First-principles data

Compound; Case; Functional; Remark; Result
reaction Al(iPr-amd)* → Al* + iPr-amd* on Co(0001); iPr-amd: N,N'-diisopropylacetamidinate; harmonic transition-state theory on rev-vdW-DF2; "this method missed its lab check on barriers; DFT didn't follow the whole path"; "log10(k1/s⁻¹), forward step, T = 200 °C -4.1; log10(k1/s⁻¹), forward step, T = 300 °C -1.5; log10(k1/s⁻¹), forward step, T = 400 °C 0.4; log10 of the reverse reaction rate per site in s⁻¹ at unit coverages and 300 °C 9.1"
pair of neutral Ca and Mo atoms in vacuum; for the lowest-energy unrestricted determinant found; scalar-relativistic r²SCAN; -; "expectation value of S² at a separation of 1.2 Å 2.01; expectation value of S² at a separation of 1.3 Å 1.00; expectation value of S² at a separation of 1.4 Å 1.00; expectation value of S² at a separation of 1.5 Å 1.00; expectation value of S² at a separation of 1.6 Å 1.00; expectation value of S² at a separation of 1.8 Å 1.01"
bare TiN(100) following oxygen adsorption, 8.4 × 10¹⁴ cm⁻² O added; removal of one surface atom as Ti(g), 0.71 nm² slab cell; r²SCAN+rVV10; "not checked against measurements; a rebuilt layer, which a real surface needn't reach; an upper bound; the slab may be too thin"; ΔE_rem (minimum over sites found, any ligands supplied by the surface) 10.41 eV
oxidation of the Ge-Si bond in the SiGe cluster model Ge(GeH3)2(OH)-SiH3 by aqueous peracetic acid; stepwise oxidative pathway, 1 M etchant, 3 added explicit waters; LC-ωPBE-D3(BJ)/SMD//B3LYP-D4; "this method missed its lab check; the change with temperature is unreliable; the vibrations don't confirm a saddle; ωB97M-V's barriers for Ge and SiGe are far above those from measured etch rates"; log₁₀(k_TST/s⁻¹) per bond (80 °C, [etchant] = 1 M) -1.7
borophosphosilicate glass (BPSG) with 3 B and 2 P atoms per 14 Si atoms (Si28B6P4O75 cell); reaction B-O + HCl → B-Cl + H-O of one molecule with one B-O bond, B–O scission at a site chosen as representative, 1.35 Å bond, target B bound to 3 O, leaving-group O shared by 1 B and 1 Si with a bridging angle of 142°; PBE0-D3(BJ) on r²SCAN+rVV10 geometries; "the same calculation in r2SCAN+rVV10 missed its lab check on reaction energies; the glass is a bond-switching model"; energy of the product minus that of the free molecule plus the empty glass 0.55 eV
Si dangling bond (backed by two C and one N) with added H near the interface of nitrided SiO2 on 4H-SiC(11-20); interface 1, 0.7 Å inside the 4H-SiC; HISS; "one site in one model; a lower structure may be missing; the same calculation in HSE06 missed its lab check"; "hydrogen binding energy (positive when bound, relative to the free atom) for a charge-conserving reaction at q = 0 4.02 eV; binding energy with respect to free atomic hydrogen (positive when bound) for EF at the valence band edge of 4H-SiC 2.38 eV; Eb vs. free H atom (EF = Ev + Eg/2 in 4H-SiC, > 0 if bound) 4.02 eV; Eb vs. free H atom (EF = Ec of 4H-SiC, > 0 if bound) 3.56 eV"
Mo((CH3)3CN)2(N(CH3)2)2 adsorbed on Si-terminated hexagonal MoSi2(10-11); -; rev-vdW-DF2; "this method missed its lab check on binding energies; some starts fell apart, so it may be short-lived"; "harmonic ΔG_ads at 200 °C, 10 Pa -0.29 eV; harmonic ΔG_ads at 300 °C, 10 Pa 0.12 eV; harmonic ΔG_ads at 400 °C, 10 Pa 0.52 eV"
SiClCH3(ads) on TiSi(210) (Si-term., b < c < a); -; rev-vdW-DF2; -; "net Bader charge of the adsorbate -0.40 e; work function change upon adsorption at one adsorbate per 0.97 nm² -0.23 eV; upper end of the adsorbate's harmonic vibrational spectrum 3035 cm⁻¹"